First-principles data

| crystal | space group | functional | remark | net magnetic moment μ [Bohr magnetons per atom] |
|---|---|---|---|---|
| TiFe40Zn7 | No. 111 | r2SCAN meta-GGA | - | 2.1 |
| NbGa2Al | No. 119 | r²SCAN+rVV10 | - | 0.0 |
| RbBaSrYTi4O12 | P2/c | HSE06 hybrid DFT | - | 0.0 |
| Ti3Cr3O | Fd-3m | r2SCAN meta-GGA | - | 0.0 |
| Sc2Zr7O2N8 | No. 166 | r2SCAN meta-GGA | - | 0.0 |
| BaSrSb | No. 139 | r²SCAN+rVV10 | - | 0.0 |
| ordered W0.25Mo0.75N | No. 186 | DFT (PBEsol) | - | 0.0 |
| Ti7C6N | No. 148 | r2SCAN meta-GGA | - | 0.0 |
| GeIrO4 | No. 65 | r2SCAN meta-GGA | the magnetic order is undecided | 0.0 |
| CeIn4Al3(BO3)8 | No. 148 | HSE06 hybrid DFT | the magnetic order is undecided | 0.0 |
| CdZn2BeTe4 | No. 26 | r²SCAN+rVV10 | - | 0.0 |
| Co3Ga3Ge | No. 166 | r2SCAN meta-GGA | - | 0.2 |
| BiInTeO6 | No. 149 | r²SCAN+rVV10 | - | 0.0 |
| Hf3Os2AuHg | No. 65 | r2SCAN meta-GGA | - | 0.0 |
| AlZrTe | No. 129 | r²SCAN+rVV10 | - | 0.0 |
| stannite Cu2CdSiTe4 | No. 121 | r2SCAN meta-GGA | - | 0.0 |